Within DFT (PBEsol), hexagonal TiGeC2 [P6_3mc, hexagonal] (+1.6% isotropic strain within the (0001) plane) is found to have a lowest optical phonon at the zone centre (negative if imaginary) of 84.48 cm⁻¹.
Within PET-MAD-S 1.6 (machine-learned potential), zinc-blende GaP [F-43m] (+3% shear strain between [110] and [001]) is found to have a lowest optical phonon at the zone centre (negative if imaginary) of 344.3 cm⁻¹.
tetragonal Ba2SrPbO [P4/mmm, tetragonal] (+3.6% biaxial strain in (001), no Poisson relaxation) was studied in DFT (PBE), where its lowest optical phonon at the zone centre (negative if imaginary) equals 29.81 cm⁻¹.
trigonal Al6P5As [P3m1, trigonal] was studied in GFN1-xTB (tight binding), where its lowest optical phonon at the zone centre (negative if imaginary) equals 46.95 cm⁻¹.
Within GFN1-xTB (tight binding), HfSi3C4 [P3m1] is found to have a lowest optical phonon at the zone centre (negative if imaginary) of 63.96 cm⁻¹.
hexagonal-diamond Ge [P63/mmc] was studied in PET-MAD-S 1.6 (machine-learned potential), where its lowest optical phonon at the zone centre (negative if imaginary) equals 60.47 cm⁻¹.
Within DFT (PBEsol), monoclinic Al2TaSbO8 [Cm, monoclinic] is found to have a lowest optical phonon at the zone centre (negative if imaginary) of 101.6 cm⁻¹.
KNi2Se2 [I4/mmm] was studied in r2SCAN meta-GGA, where its lowest optical phonon at the zone centre (negative if imaginary) equals -27.51 cm⁻¹.
Within r2SCAN meta-GGA, YAl2 [Fd-3m] (at 2 GPa) is found to have a lowest optical phonon at the zone centre (negative if imaginary) of 170.4 cm⁻¹.
monoclinic ordered W0.5Mo0.5Si2 [P2, monoclinic] was studied in DFT (PBEsol), where its lowest optical phonon at the zone centre (negative if imaginary) equals 127.1 cm⁻¹.
Within DFT (PBE), cubic Ge5C3 [P-43m, cubic] (under uniaxial strain of -2% in the [001] direction) is found to have a lowest optical phonon at the zone centre (negative if imaginary) of 135.1 cm⁻¹.
rhombohedral CsLuS2 [R-3m, rhombohedral] was studied in DFT (PBE), where its lowest optical phonon at the zone centre (negative if imaginary) equals 53.02 cm⁻¹, its mean electronic relative permittivity equals 5.078, its long-wavelength refractive index (mean over directions) equals 2.253 and its birefringence (extraordinary less ordinary index) equals -0.145.
gamma′-Pt3Al was studied in DFT (PBE), where its lowest optical phonon at the zone centre (negative if imaginary) equals 93.82 cm⁻¹.
rhombohedral lithium bismuthate [R-3, rhombohedral] (with the lattice vectors of LiNbO3) was studied in SevenNet-0+D3(BJ) (machine-learned potential), where its lowest optical phonon at the zone centre (negative if imaginary) equals 93.24 cm⁻¹.
Within DFT (PBE), trigonal ordered Mg0.5Cd0.5S [P3m1, trigonal] (under uniaxial strain of -0.5% in the [1-100] direction) is found to have a lowest optical phonon at the zone centre (negative if imaginary) of 63.77 cm⁻¹, a mean electronic relative permittivity of 4.895 and a long-wavelength refractive index (mean over directions) of 2.212.
Within DFT (PBEsol), trigonal zinc silicon nitride [P3m1, trigonal] (+1.2% isotropic strain within the (0001) plane) is found to have a lowest optical phonon at the zone centre (negative if imaginary) of 163.5 cm⁻¹.
Within DFT (PBEsol), trigonal HgZn2S2Se [P3m1, trigonal] is found to have a lowest optical phonon at the zone centre (negative if imaginary) of 32.59 cm⁻¹.
CoRu3Si8 [Pm-3m] was studied in SevenNet-l3i5 (machine-learned potential), where its lowest optical phonon at the zone centre (negative if imaginary) equals 46.85 cm⁻¹.
Within DFT (PBEsol), B4 magnesium oxide (-3% isotropic strain within the (11-20) plane) is found to have a lowest optical phonon at the zone centre (negative if imaginary) of 197.6 cm⁻¹.
Within DFT-LDA, trigonal Pb2SnI6 [P-3m1, trigonal] is found to have a lowest optical phonon at the zone centre (negative if imaginary) of 19.61 cm⁻¹.
rhombohedral perovskite GaLaO3 was studied in DFT (PBE), where its lowest optical phonon at the zone centre (negative if imaginary) equals 15.76 cm⁻¹.
MgCu2-type lanthanum dialuminide was studied in DFT (PBE), where its lowest optical phonon at the zone centre (negative if imaginary) equals 111.3 cm⁻¹.
trigonal Hg6S5Se [P3m1, trigonal] was studied in PET-MAD-S 1.6 (machine-learned potential), where its lowest optical phonon at the zone centre (negative if imaginary) equals 15.85 cm⁻¹.
Within PET-OMat-S (machine-learned potential), orthorhombic Ni2CuIn3 [Cmmm, orthorhombic] is found to have a lowest optical phonon at the zone centre (negative if imaginary) of 58.38 cm⁻¹.